Simulation summary

We ran HSE06 (relaxed in HSE06) on Cl on O's site in amorphous In-Zn oxide (In:Zn = 5:1) (at an O site originally bonded to Zn at 1.93 Å, In at 2.10 Å, In at 2.14 Å) (remark: a learned potential made the glass; not checked against measurements; one site in one model) and found that its O vacancy filling energy relative to ½Cl2 (q = 0 empty, q = +1 filled, EF at the CBM, negative if exothermic) is -2.80 eV and its O vacancy filling energy relative to ½Cl2 (q = +2 empty, q = +1 filled, EF at the CBM, negative if exothermic) is -1.38 eV.

When gaseous Ru(acac)3⁺ (triplet, cation of: tris(acetylacetonato)ruthenium) is calculated with PBE0-D3(BJ)//ωB97X-D3(BJ) (remark: the singlet is spin-contaminated, so the true gap is probably about twice this), the singlet energy relative to the triplet (without ZPE) is 0.26 eV.